Calculated properties

formula  space group  system  method  remark  result
V2Mn3CoSn2  R3m  -  GGA-PBEsol  doubtful: the average over energy may be far from the value at the Fermi level itself, and can even change the other way  density of states within about 0.2 eV of the Fermi energy 0.448 states/eV per atom
NiAgAl4  P3m1  -  LDA  doubtful  density of states within about 0.2 eV of the Fermi energy 0.331 states/eV per atom
rhombohedral Au2In2SnSb  No. 160  -  r²SCAN  -  density of states within about 0.2 eV of the Fermi energy 0.306 states/eV per atom
Co7Al  Fm-3m  +2.25% biaxial strain in the (001) plane  r²SCAN  -  density of states within about 0.2 eV of the Fermi energy 0.615 states/eV per atom; spin polarization around the Fermi energy -56.17 %; max. atomic spin moment ms 1.912 Bohr magnetons